Q: What does TASK give for a Si vacancy near the SiO2/4H-SiC interface, with SiO2 on both polar faces (d = 0.7 Å into 4H-SiC, interface 1: SiO2/Si-face 4H-SiC(0001)) (remark: one site in one model; shallow levels aren't counted; the defect moves or rebonds away from this site; includes a wider rearrangement of the stack)?
A: The stable charge with the Fermi level at the VBM of 4H-SiC is 2 e and the stable charge with the Fermi level at the CBM of 4H-SiC is -3 e.

Q: What does r2SCAN give for interstitial carbon close to the interface of Al2O3 with the (0001) face of 4H-SiC (0.7 Å into the amorphous Al2O3 from interface 1, the Si face, (0001), of 4H-SiC against Al2O3, bonded to 1 C + 3 Si at charge +2, bonded to 4 Si at charge -2) (remark: one site in one model; shallow levels aren't counted; includes a wider rearrangement of the stack; the defect moves or rebonds away from this site; its depth differs with its charge)?
A: The stable charge with the Fermi level at the VBM of 4H-SiC is 2 e and the stable charge with the Fermi level at the CBM of 4H-SiC is -2 e.